PBEsol+SOC run on Cu1 F5 Rb2 [P4/mmm, #123], Cl atom occupying a F lattice site (Cl_F) (5-fold site), on 1 of 20 sublattice sites (remark: doubtful: the moment doesn't fit the electron count, so bands are partly filled on this k-mesh) finished: total magnetization of the cell = 3.676 μ_B, largest local magnetic moment (spin contribution) = 0.993 μ_B, maximum on-site orbital magnetic moment (absolute value) = 0.089 μ_B
r2SCAN+D3(BJ) run on InGaSe2 [P3m1], Bi substituting for Se (site 4 of 4), 1 in 16 (remark: doubtful: the moment doesn't fit the electron count, so bands are partly filled on this k-mesh) finished: total magnetization of the cell = 0.784 μ_B, largest local magnetic moment (spin contribution) = 0.266 μ_B
HSE06 hybrid DFT run on Cl1 S3 Se8 Zr6, two-dimensional crystal, intermediate defect pair (remark: doubtful) finished: total magnetization of the cell = 0.000 μ_B
DFT (PBEsol) run on Cs3MnI5 [I4/mcm], neutral I interstitial, 36-atom cell finished: total magnetization of the cell = 19 μ_B, largest local magnetic moment (spin contribution) = 4.301 μ_B
r2SCAN+D3(BJ) run on Bi3InSe6 [Cm], Si substituting for Bi (site 1 of 3), 1 in 9 finished: total magnetization of the cell = 1 μ_B, largest local magnetic moment (spin contribution) = 0.267 μ_B
r2SCAN meta-GGA run on Ag1 Cl6 Cr1 Tl2 [C2/m, #12], Cd atom occupying a Tl lattice site (Cd_Tl), on 1 of 8 sublattice sites finished: total magnetization of the cell = 13 μ_B, largest local magnetic moment (spin contribution) = 3.096 μ_B
DFT-LDA run on Al5 As2 Sb3 [R3m, #160], neutral vacant Al site (Va_Al) (site 5 of 5), supercell size: 40 atoms (remark: doubtful) finished: total magnetization of the cell = 1 μ_B
M11 run on Ba2 Ge1 P2 [P2_1/c, #14], Al atom occupying a Ge lattice site (Al_Ge), on 1 of 8 sublattice sites finished: total magnetization of the cell = 1 μ_B, largest local magnetic moment (spin contribution) = 0.147 μ_B